First-principles data

Ru₂RhNi₂Al₅ [P4mm] by PET-OMat-S (machine-learned potential) → energy of formation -0.74 eV per atom
titanium monofluoride [R3̄m], atomically thin sheet, 4 layers by r²SCAN+D3(BJ) → work function 4.09 eV
InSnBr₃ [R3̄] by hybrid DFT (HSE06) → calculated smallest direct gap 2.596 eV
TlAuI6 [C2/m] by hybrid DFT (HSE06) → calculated smallest direct gap 2.195 eV
Nb₂Mn₃Pt [R3̄m], Ni-on-Pt substitution (NiPt), 1 in 4 by HSEsol → density of states within about 0.4 eV of the Fermi level 0.556 states/eV per atom
(100) TiPd₃ surface [I4/mmm], 3.9 Å film by DFT-PBEsol → work function 4.83 eV
La₂Pd₂Bi [P4/mbm], neutral antisite Bi on the La sublattice (BiLa), 30-atom cell by DFT (r2SCAN) → density of states within about 0.4 eV of the Fermi level 0.540 states/eV per atom
ScPtZn [Cmcm], neutral B interstitial, 36-atom cell by DFT-PBEsol → density of states within about 0.4 eV of the Fermi level 0.493 states/eV per atom
TiAl3-type Pd₃In, Sc-on-Pd substitution (ScPd) (site 2 of 2), 1 in 24 by DFT-PBEsol → density of states within about 0.4 eV of the Fermi level 0.450 states/eV per atom
anosovite-type tantalum(V) nitride, Ru-on-Ta substitution (RuTa) (site 2 of 2), 1 in 18 by PBE0 → calculated widest gap near the Fermi level 2.137 eV, calculated gap between filled and empty levels 2.137 eV, net spin moment of the cell 3 μB, largest spin moment on one atom 1.668 μB
(101) TiZn surface [P4/mmm], 13.5 Å film by r²SCAN+rVV10 → work function 4.47 eV
Rh₃Pt₄Pd [C2/m], Ag-on-Rh substitution (AgRh) (next to 8 Pt and 4 Rh), 1 in 12 by PET-MAD-S 1.6 (machine-learned potential) → substitution energy 0.44 eV
FeZn₂ [Cmcm] by HISS → calculated band gap 0.00 eV
Ti₈Cd₂CuAg [Pmm2] by PET-OMat-S (machine-learned potential) (remark: doubtful: it relaxed to a cell whose proportions differ from the given one's by over 8%) → bulk modulus 98 GPa
CdZn₅S₄Se₂ [Pm], neutral antisite Se on the S sublattice (SeS) (site 3 of 4), 24-atom cell by DFT (r2SCAN) → mean outward shift of the defect site's first shell of neighbours 0.077 Å, largest shift of a host atom 0.093 Å
CsK₃Ta₃BiO₁₂ [R3̄m] by hybrid DFT (HSE06) → calculated band gap 1.85 eV